First-principles data

When cubic Ru3PdAl4 (Im-3m) is calculated with LAK (remark: doubtful: it includes the strain energy of another functional's geometry), the ΔE_mix vs. Pm-3m PdAl and Pm-3m RuAl is -63.82 meV per atom.